First-principles data

zincblende SiGe, Bᵢ diffusion, an ordered alloy, path: the lowest for long-range travel, charge +1 by DFT (PBEsol) (remark: a rival form or path lies close; not checked against measurements) => ΔP_min, lowest principal value of the transition-state elastic dipole tensor less the orientational average of the ground-state one (P > 0 for expansion) -8.9 eV, ΔP2 (ΔP1 ≤ ΔP2 ≤ ΔP3), principal values of the saddle-point elastic dipole minus the orientation-averaged ground-state dipole, positive = expansive -6.8 eV, maximum eigenvalue of the elastic dipole difference P_saddle − ⟨Pgs⟩, with ⟨ ⟩ the average over orientations (positive = expansive) 8.3 eV
periclase (MgO), Liᵢ diffusion, path: the lowest for long-range travel, charge +1 by r2SCAN meta-GGA (remark: not checked against measurements) => ΔP_min, lowest principal value of the transition-state elastic dipole tensor less the orientational average of the ground-state one (P > 0 for expansion) -7.1 eV, ΔP2 (ΔP1 ≤ ΔP2 ≤ ΔP3), principal values of the saddle-point elastic dipole minus the orientation-averaged ground-state dipole, positive = expansive 6.8 eV, maximum eigenvalue of the elastic dipole difference P_saddle − ⟨Pgs⟩, with ⟨ ⟩ the average over orientations (positive = expansive) 11.8 eV
ferroelectric orthorhombic HfO₂, Siᵢ diffusion, path: the lowest for long-range travel along one line, charge 0 by DFT (PBEsol) (remark: a rival form or path lies close; not checked against measurements) => ΔP_min, lowest principal value of the transition-state elastic dipole tensor less the orientational average of the ground-state one (P > 0 for expansion) 6.5 eV, ΔP2 (ΔP1 ≤ ΔP2 ≤ ΔP3), principal values of the saddle-point elastic dipole minus the orientation-averaged ground-state dipole, positive = expansive 13.7 eV, maximum eigenvalue of the elastic dipole difference P_saddle − ⟨Pgs⟩, with ⟨ ⟩ the average over orientations (positive = expansive) 22.7 eV
θ-TaN in P6̄m2, vacancy-mediated Ge diffusion on the Ta sublattice, path: the lowest for long-range travel within one plane by RPBE (remark: a rival form or path lies close; not checked against measurements) => ΔP_min, lowest principal value of the transition-state elastic dipole tensor less the orientational average of the ground-state one (P > 0 for expansion) 4.4 eV, ΔP2 (ΔP1 ≤ ΔP2 ≤ ΔP3), principal values of the saddle-point elastic dipole minus the orientation-averaged ground-state dipole, positive = expansive 7.5 eV, maximum eigenvalue of the elastic dipole difference P_saddle − ⟨Pgs⟩, with ⟨ ⟩ the average over orientations (positive = expansive) 11.3 eV
C54 TiSi2 in Fddd, V migration by the vacancy mechanism, path: the lowest for long-range travel along one line, on Ti's site, paired with a vacancy of Ti by DFT (PBEsol) (remark: a rival form or path lies close; not checked against measurements) => ΔP_min, lowest principal value of the transition-state elastic dipole tensor less the orientational average of the ground-state one (P > 0 for expansion) 2.1 eV, ΔP2 (ΔP1 ≤ ΔP2 ≤ ΔP3), principal values of the saddle-point elastic dipole minus the orientation-averaged ground-state dipole, positive = expansive 8.6 eV, maximum eigenvalue of the elastic dipole difference P_saddle − ⟨Pgs⟩, with ⟨ ⟩ the average over orientations (positive = expansive) 17.6 eV
3C-SiC in F-43m, Ge migration by the vacancy mechanism, path: the lowest for long-range travel, on Si's site, paired with a vacancy of Si, charge 0 by r2SCAN meta-GGA (remark: not checked against measurements) => ΔP_min, lowest principal value of the transition-state elastic dipole tensor less the orientational average of the ground-state one (P > 0 for expansion) 4.2 eV, ΔP2 (ΔP1 ≤ ΔP2 ≤ ΔP3), principal values of the saddle-point elastic dipole minus the orientation-averaged ground-state dipole, positive = expansive 11.6 eV, maximum eigenvalue of the elastic dipole difference P_saddle − ⟨Pgs⟩, with ⟨ ⟩ the average over orientations (positive = expansive) 29.8 eV
rocksalt TiC in Fm3̄m, Oᵢ diffusion, path: the lowest for long-range travel by r2SCAN meta-GGA (remark: not checked against measurements) => ΔP_min, lowest principal value of the transition-state elastic dipole tensor less the orientational average of the ground-state one (P > 0 for expansion) 0.7 eV, ΔP2 (ΔP1 ≤ ΔP2 ≤ ΔP3), principal values of the saddle-point elastic dipole minus the orientation-averaged ground-state dipole, positive = expansive 6.7 eV, maximum eigenvalue of the elastic dipole difference P_saddle − ⟨Pgs⟩, with ⟨ ⟩ the average over orientations (positive = expansive) 6.7 eV
wurtzite GaN in P6₃mc, Liᵢ diffusion, path: the lowest for long-range travel along one line, charge +1 by r2SCAN meta-GGA (remark: not checked against measurements) => ΔP_min, lowest principal value of the transition-state elastic dipole tensor less the orientational average of the ground-state one (P > 0 for expansion) -2.3 eV, ΔP2 (ΔP1 ≤ ΔP2 ≤ ΔP3), principal values of the saddle-point elastic dipole minus the orientation-averaged ground-state dipole, positive = expansive 4.0 eV, maximum eigenvalue of the elastic dipole difference P_saddle − ⟨Pgs⟩, with ⟨ ⟩ the average over orientations (positive = expansive) 4.0 eV